Calculated properties

PdPtSi2 [P4mm, tetragonal], uniaxially strained by -0.5% along [100] by revTPSS -> density of states within about 0.2 eV of the Fermi energy 0.207 states/eV per atom, average Fermi velocity 6.935 10⁵ m/s
Ba2HfBiO6 [P-1], -2.4% biaxial strain in the (010) plane by r²SCAN -> distance from oxygen to the furthest atom in its first coordination sphere 2.221 angstrom, strain along the (010) plane normal 2.103 %
UPd2Si2 [I4/mmm, tetragonal] by LDA (VWN) -> calculated energy band gap 0.0 eV; vs lab value: band gap 0 eV (ThCr2Si2 type, a metal, no gap)
In3Ga2N2As3 [Cm] by r²SCAN -> formation energy from the elements -0.2 eV per atom
BaLaCuS2Se [Cmcm, orthorhombic], +3% biaxial strain in (100), no Poisson relaxation by r²SCAN -> mean distance to the closest neighbouring atom 2.623 angstrom, shortest La nearest-neighbour distance 2.904 angstrom, distance from lanthanum to the furthest atom in its first coordination sphere 3.068 angstrom
ordered K0.75Na0.25NbO3 [Im-3m, cubic], under biaxial strain of -3.6% in the (111) plane by GGA-PBEsol -> energy difference ΔE with respect to the unstrained lattice 35.83 meV atom⁻¹, average in-plane stress (tensile positive) -12.75 GPa
Al4N3As [Cm, monoclinic] by SCAN -> density of states within about 0.2 eV of the Fermi energy 0.030 states/eV per atom
Mo2RhAl [P4/mmm, tetragonal], using the Mo2RhCo cell parameters by r2SCAN+rVV10 -> density of states within about 0.2 eV of the Fermi energy 0.525 states/eV per atom, average Fermi velocity 3.285 10⁵ m/s